C₄Nb₃Ta (space group #47), constrained to the TaNb₃N₄ lattice
functional: PBE
calculated electronic band gap: 0.00 eV

Ta2Nb2As4SbP3 (space group Cm)
functional: PBEsol
calculated electronic band gap: 0.00 eV

WVS4 (space group P-6m2)
functional: optB88-vdW
calculated electronic band gap: 0.00 eV

LiO₆RbTa₂ (space group #155), under 20 GPa pressure
functional: PBE0@PBE
calculated electronic band gap: 5.07 eV

BaSrCaMgSi2O8 (space group P3m1), +1.5% uniaxial strain along [0001]
functional: PBE
calculated electronic band gap: 4.65 eV

stannite-type Cu₂HgSe₄Sn, uniaxial [001] strain of +1.5%
functional: r2SCAN0
calculated electronic band gap: 1.14 eV
experimental value: unstrained Cu2HgSe4Sn (stannite, I-42m): band gap 0.17 eV (300 K, direct)

Cu₂ScTi (space group #123), -3.6% isotropic strain within the (001) plane
functional: PBEsol
calculated electronic band gap: 0.00 eV

HfN₃VZr (space group #156)
functional: r2SCAN
remark: doubtful
calculated electronic band gap: 0.00 eV

Hg4Cr2As3I3 (space group Pm), -1.5% biaxial strain in the (100) plane
functional: LDA
calculated electronic band gap: 0.00 eV

InKP₂S₇ (space group #5), ε_biax = +3% in the (010) plane, all other strains zero
functional: MS2
calculated electronic band gap: 2.58 eV

GeN₄Si₂ (space group #74), -0.8% isotropic strain within the (001) plane
functional: HSE06@PBE
calculated electronic band gap: 3.07 eV

ferroelectric LiTaO3 (space group R3c), +2.4% biaxial strain in the (11-20) plane
functional: HSE06@PBE
calculated electronic band gap: 5.45 eV
experimental value: unstrained LiTaO3 (R3c): band gap 4.7 eV